r²SCAN+rVV10 predicts that originally adsorbate-free Ge(100) with buckled dimer rows in p(2×2) order, with 1.6 S nm⁻² added by adsorption (1.28 nm² cell) (remark: a rebuilt layer, which a real surface needn't reach) has a number of back bonds broken in the simulation cell of 3.